{"formula": "amorphous gallium-zinc oxide (2:1 Ga:Zn)", "case": "O atom (bonded to 3 Zn; 1.88 Å from the defect) at interstitial H (charge -1; as a hydroxyl; nearest metals Zn at 2.6 Å, Zn at 2.6 Å, Zn at 2.6 Å, Zn at 2.7 Å and Zn at 2.7 Å)", "xc": "HSE06 on r2SCAN geometries", "remark": "such values missed their lab check; a learned potential made the glass; metals trap two of the electrons, and in HSE06 such forms are almost never as stable as charge +1; includes a lasting rearrangement of the glass", "oxygen-17 quadrupolar coupling C_Q [MHz]": 2.34}
{"formula": "gaseous InCl2(OH2)", "case": "name: aquadichloroindium", "xc": "B2GP-PLYP-D3(BJ)//ωB97X-D3(BJ)", "remark": "not checked against measurements", "vertical ionisation energy (VIE) [eV]": 8.61, "adiabatic ionization energy [eV]": 7.25, "vertical EA [eV]": 2.29, "adiabatic EA [eV]": 3.23, "vertical detachment energy of the anion [eV]": 4.02}
{"formula": "amorphous InGaZnO4 of low density (4.75 g/cm³)", "case": "Zn atom (bonded to 4 O and 1 H; to 5 O without the defect; 2.08 Å from the defect) at an O vacancy holding one H (charge -1; as H on metal; the missing O was bonded to 2 In, 1 Ga and 1 Zn; nearest metals Zn at 2.1 Å, Ga at 2.2 Å, In at 2.6 Å, Ga at 3.2 Å and In at 3.2 Å)", "xc": "HSE06 on r2SCAN geometries", "remark": "such values missed their lab check; a learned potential made the glass; it may ionize in a larger cell; metals trap two of the electrons, and in HSE06 such forms are almost never as stable as charge +1; includes a lasting rearrangement of the glass", "⁶⁷Zn NMR quadrupolar coupling parameter C_Q [MHz]": 17.9}
{"formula": "the reaction BH2OC(CF3)(CHC(CF3)(O))* → hfac* + BH2* on Ir(211)", "case": "hfac: hexafluoroacetylacetonate", "xc": "harmonic transition-state theory on RPBE//rev-vdW-DF2", "remark": "a bond is so stretched that an adsorbate may be little more than its pieces; a lower path, on which other bonds change too, may exist; the barrier may be far too high, as the path may not begin at the reactant's lowest pose; further bonds break past the saddle", "base-10 logarithm of the forward reaction rate constant in s⁻¹ at 200 °C": 5.2, "base-10 logarithm of the forward reaction rate constant in s⁻¹ at 300 °C": 6.5, "base-10 logarithm of the forward reaction rate constant in s⁻¹ at 400 °C": 7.4}
{"formula": "Pt(CH3)_ads on platinum (111)", "xc": "rev-vdW-DF2", "nearest-neighbor distance from adsorbate Pt to surface Pt [Å]": 2.56, "platinum–carbon bond length in the adsorbate [Å]": 2.01, "carbon–hydrogen bond length in the adsorbate [Å]": 1.10}
{"formula": "SiO2(101) surface (α-cristobalite) bearing 4.9 OH/nm² as single silanols", "case": "reaction O-H* + SiH(NMe2)3 → O-SiH(NMe2)2* + HNMe2 (first ligand exchange), 1.63 nm² cell", "xc": "ωB97M-V//r2SCAN+rVV10 with a CCSD(T) cluster correction", "remark": "not checked against measurements", "ΔE_ads before reaction (negative if bound) [eV]": -0.98, "ΔE_rxn from the separated reactants to the separated products [eV]": -1.19, "reaction energy from separated reactants to adsorbed products, before desorption [eV]": -1.53, "desorption energy of the gaseous product [eV]": 0.33}
{"formula": "a single Rh adatom at a B step (with a triangular microfacet), with Ta in every second site of its edge, of Rh(111)", "xc": "RPBE", "remark": "the added element's arrangement is assumed", "adatom energy at the step bottom relative to the terrace [eV]": -1.076}
{"formula": "amorphous In-Ga-Zn oxide (In:Ga:Zn = 3:2:1)", "case": "In atom (bonded to 5 O; 3.05 Å from the defect) at interstitial H (charge -1; as H on metal; nearest metals In at 1.7 Å, Zn at 2.8 Å, In at 3.1 Å, Ga at 3.2 Å and Ga at 3.2 Å)", "xc": "HSE06 on r2SCAN geometries", "remark": "such values missed their lab check, which had only other elements; a learned potential made the glass; usually not the lowest form at this charge; the sign means little, as η is near 1", "¹¹⁵In C_Q [MHz]": -266}
{"formula": "zinc blende cadmium sulfide", "sg": "F-43m", "case": "B_S", "xc": "r²SCAN", "Bader charge of the B atom in charge state +3 [e]": 1.74, "Bader charge of the B atom in charge state +1 [e]": 1.04, "Bader charge of the B atom in charge state -1 [e]": -0.57}
{"formula": "regular Si-O bond near the interface of SiO2 on the polar faces of GaN", "case": "1.3 Å into the amorphous SiO2 from interface 1, the Ga face, (0001), of GaN against SiO2, total charge 0, reaction: Si-O + H2O → Si-OH + H-O", "xc": "RPBE", "remark": "one path at one site in one model; an end point may not be fully relaxed; more than one step, with one saddle converged; the products have a lower arrangement; not checked against measurements", "backward barrier [eV]": 1.97}
{"formula": "the first transition state in the aqueous cleavage of the Si-N bond of Si(NH2)-NH at a corner of the cage Si4(NH)6, whose other corners bear H (a cluster model of silicon nitride) by water (helped by H3PO4)", "case": "3 further explicit waters, etchant at 1 mol/L, associative path; at this point: Si-O forms", "xc": "ωB97M-V/SMD//B3LYP-D4", "Wiberg bond index of the Si–N bond to the leaving group": 0.58, "central Si atomic charge (IAO) [e]": 1.72, "partial charge on the leaving nitrogen from intrinsic atomic orbital analysis [e]": -0.97, "WBI of the forming Si–O bond": 0.11}
{"formula": "layered Ruddlesden-Popper perovskite Sr3Hf2O7", "case": "(001) film at +2% biaxial strain, space group Cmc21", "xc": "DFT-LDA", "remark": "not checked against measurements", "strain energy relative to the unstrained cell [meV per formula unit]": 103.6, "mean biaxial stress (negative if compressive) [GPa]": 4.9}
{"formula": "a free-standing (101) film of 4 cation layers cut from polar orthorhombic (Pca21) Hf0.5Zr0.5O2", "case": "polar axis c, Hf and Zr in alternate planes, with 1 × (F⁻ added on the positive face and O replaced by F on the negative face) per 37 Å² cell", "xc": "r2SCAN+rVV10", "remark": "not checked against measurements", "mean bond length of F bound to 1 cation (at the polarization's negative face) [Å]": 1.91, "mean Bader charge of F bound to 1 cation (at the polarization's negative face) [e]": -0.70, "mean d(M–O_2c) at the P⁻ surface [Å]": 1.98, "average Bader charge of O bonded to 2 cations at the negative polar face [e]": -1.24, "mean d(M–O_3c) at the P⁻ surface [Å]": 2.12, "average Bader charge of O bonded to 3 cations at the negative polar face [e]": -1.32}
{"formula": "rutile TiO2 with 2 Ti replaced by Al and 1 oxygen vacancy in a supercell of 8 formula units", "case": "lowest arrangement found, (110) film strained 50% of the way to the lattice of IrO2, space group Cm, the ideal rutile cell's axes a ≤ b, single domain at 0 K and fixed strain", "xc": "DFT-LDA", "remark": "the same calculation in r2SCAN+rVV10 missed its lab check; undoped rutile TiO2 comes out much too soft", "Tr(ε_static)/3": 54.7, "static relative permittivity along the film normal": 35.3, "εs along a": 34.2, "b-axis static k value": 34.2, "static dielectric constant along c": 95.7}
{"formula": "B-O bond-breaking reaction in wet etching of borosilicate glass (modeled as a B(OH)2-OSi(OH)3 cluster) by aqueous H3PO4", "case": "3 further explicit waters, etchant at 1 mol/L, an alternative to the lowest path found, associative path", "xc": "PBE0-D3(BJ)/SMD//B3LYP-D4", "remark": "this method missed its lab check", "overall free-energy barrier ΔG‡ (25 °C, largest climb from the reactants or any earlier minimum) [kJ mol⁻¹]": 49.1}
{"formula": "surface V_Zr on ZrSi(001) (CrB prototype, Si/Zr termination)", "case": "ideal cut", "xc": "GGA-PBEsol", "remark": "not checked against measurements; uses lower magnetic states in which it wasn't relaxed; this ideal face wouldn't be stable in equilibrium", "ΔEf^eff vs. stoichiometric bulk at 300 °C [eV]": 0.72}
{"formula": "non-crystalline HfO2 carrying 6.7 OH per nm² of surface", "case": "I atom (bonded to Hf; accepting an H bond from O; one of 3 alike) of intact adsorbed HfI4, coverage 0.84 per nm²", "xc": "PBEsol ΔSCF on r2SCAN+rVV10 geometries", "remark": "not checked against measurements; one small patch, and a learned potential made the glass", "I 3d5/2 binding energy shift relative to I bonded to Hf in gas-phase HfI4 [eV]": -2.82}
{"formula": "loss of O⁻ from FeOBr on gas-phase electron attachment to leave neutral FeBr", "xc": "PBE0-D3(BJ)//ωB97X-D3(BJ)", "remark": "not checked against measurements; a ground state's spin is unsure", "0 K thermochemical threshold energy [eV]": 3.10}
{"formula": "I41/amd TiO2 (anatase) as a freestanding (110) slab 12 cation layers thick", "case": "bare", "xc": "LDA on r2SCAN+rVV10 geometries", "remark": "not checked against measurements; these methods wrongly put other TiO2 phases below rutile", "relative energy E_rel (bulk P42/mnm rutile = 0) [meV per cation]": 340.3, "energy of the parent bulk crystal relative to bulk rutile (P42/mnm) [meV per cation]": -35.8}
{"formula": "near-interfacial Si atom occupying one C site in a stack of SiO2 on the polar planes of 4H-SiC", "case": "0.4 Å into the 4H-SiC from interface 2, the C face, (000-1), of 4H-SiC against SiO2, at a site bonded to 4 Si", "xc": "TASK", "remark": "one site in one model; includes a wider rearrangement of the stack; the same calculation in HSE06 missed its lab check", "Hubbard U of the defect level, U_eff, with q = +1 as the middle charge state [eV]": 2.05}
{"formula": "polar o-ZrO2 with 3.12% of the cations replaced by Ni and 1.56% of the O sites left vacant as compensation", "case": "stress-free, one quasi-random Zr31NiO63 cell, uniform polarization reversal with the polar and spacer layers swapping roles", "xc": "HSE06 on r2SCAN+rVV10 geometries", "calculated band gap (at the transition state) [eV]": 4.72}
{"formula": "Y single atom on free-standing graphene with a V_C defect whose 3 nearest-neighbour atoms are substituted by N", "xc": "RPBE on r2SCAN+rVV10 geometries", "remark": "the same calculation in r2SCAN+rVV10 missed its lab check; the highest hop lies on one face, not in the crossing", "energy at the penetration transition state, referenced to the free atom [eV]": -2.32, "ΔETS for passing through the sheet (ref. adatom on pristine sheet) [eV]": -1.37}
{"formula": "BCl_ads on ruthenium (0001)", "xc": "rev-vdW-DF2", "remark": "this method missed its lab check", "formation energy referenced to gas-phase BH3, HCl and H2 [eV]": -2.58}
{"formula": "gaseous Ir(NH2)", "case": "name: amidoiridium", "xc": "ωB97M-V//ωB97X-D3(BJ)", "ground-state spin multiplicity (2S + 1)": 3}